Calculated properties

- BeHg<sub>2</sub>ZnTe<sub>4</sub> (beryllium mercury zinc telluride) in #160: PET-MAD-S 1.6 (machine-learned potential) bulk elastic modulus 44 GPa
- SnGe<sub>2</sub>SSe<sub>2</sub> in #156: SOGGA11 formation enthalpy -0.23 eV per atom
- Pd-Ni compound PdNi<sub>2</sub> in #12, with the lattice vectors of CoNi<sub>2</sub>: PBEsol magnetization M 0.53 μB/atom
- Nb-Ru compound NbRu<sub>3</sub> in #139: HSE06 DOS within ~0.2 eV of E<sub>F</sub> 0.713 states/eV per atom, mean Fermi velocity ⟨v<sub>F</sub>⟩ 6.233 10⁵ m/s
- V-Pt compound V<sub>3</sub>Pt<sub>5</sub> in #123: r²SCAN+rVV10 DOS within ~0.2 eV of E<sub>F</sub> 0.720 states/eV per atom
- CoSnTe (cobalt tin telluride) in #14: SevenNet-l3i5 (machine-learned potential) (remark: without LO-TO splitting) maximum zone-center phonon frequency (no LO-TO splitting) 221 cm⁻¹
- Na3AuTe2 (sodium gold telluride) in I4132: SevenNet-0 (machine-learned potential) polycrystalline shear modulus in the Voigt-Reuss-Hill approximation 5.19 GPa, E<sub>VRH</sub> 13.69 GPa, C<sub>11</sub> 18.93 GPa, C<sub>12</sub> 9.46 GPa, C<sub>44</sub> 5.51 GPa, isotropic Poisson ratio (VRH) 0.319
- Ca<sub>4</sub>BaTe<sub>3</sub>Se<sub>2</sub> in #8, +2.4% biaxial strain in (010), no Poisson relaxation: optB88-vdW calculated direct band gap 2.307 eV
- Nb3Co4Al in P4/mmm: MACE-MPA-0 (machine-learned potential) lowest zone-center optical phonon frequency (negative if imaginary) 107.0 cm⁻¹
- Hg<sub>4</sub>ZnSe<sub>2</sub>Te<sub>3</sub> in #119, +1% biaxial strain parallel to (001): HSE06 calculated band gap 0.17 eV
- C<sub>8</sub>H<sub>4</sub>N<sub>2</sub>Se<sub>2</sub> in #14: HSE06+D3 average of the 2 shortest interatomic distances from the Se site 1.873 Å
- RbTaH<sub>6</sub> (rubidium tantalum hydride) in #47, at 2.5 GPa: optB88-vdW DOS within ~0.2 eV of E<sub>F</sub> 0.255 states/eV per atom